Calculated properties

## 0.25 ML O(hcp)/Ru(0001)-(2×2), surface Ru atom (bonded to H and 9 Ru, and to C of the adsorbate; 1.2 Å below the adsorbate-free surface's top heavy atom) beside intact adsorbed CH2, at a coverage of 0.99/nm²
r2SCAN ΔSCF on r2SCAN+rVV10 geometries results
E_B(Ru 3d5/2) (E_F = 0, calibrated to one experimental line): 279.71 eV
ΔE_B(Ru 3d5/2) relative to the substrate line: -0.29 eV
Ru 3d5/2 initial-state shift vs. the substrate line: -0.27 eV
final-state contribution to the Ru 3d5/2 core-level shift relative to the substrate peak: -0.02 eV